We ran DFT-PBEsol on GeO₂ (Fm3̄m) and found that its density is 6.380 g/cm^3, its average nearest-neighbour interatomic distance is 2.068 Å, its lattice parameter a is 4.776 Å and its shortest distance between germanium and a neighbouring atom is 2.068 Å. In the lab, GeO2 (phase not stated) shows a density of 4.228 g/cm³ (given as specific gravity).